Simulation summary

We ran r2SCAN on a regular Si-Si bond with added H near the interface of SiO2 on relaxed Si0.5Ge0.5(001) (depth in Si0.5Ge0.5 = 0.7 Å, relative to interface 2) (remark: one site in one model; a metastable level in HSE06; the same calculation in HSE06 missed its lab check) and found that its (+1/0) charge transition level above the VBM of Si0.5Ge0.5 is 0.29 eV.